compound; case; method; remark; ΔE‡ relative to the separated reactants [eV]; activation energy from the adsorbed state [eV]; change in transition-state energy on inhibition, inhibited minus uninhibited, most favourable site on each surface [eV]
amorphous SiO2 surface with an OH density of 4.1 nm⁻²; "reaction O-H* + Ru(chd)(CO)3 → O-Ru(CO)3(chd·H)* (Ru(chd)(CO)3 = tricarbonyl(1,3-cyclohexadiene)ruthenium) at a full inhibitor layer of (dimethylamino)trimethylsilane (bound by SiMe3(NMe2) + H* → SiC3H9* + C2H7N; 2.8 per nm²), in-plane cell area 1.45 nm²"; rev-vdW-DF2//r2SCAN+rVV10; "not checked against measurements; from a constrained structure, not a true saddle; one patch of a glass that a learned potential made; the slab has a lower form"; 4.38; 4.82; 4.42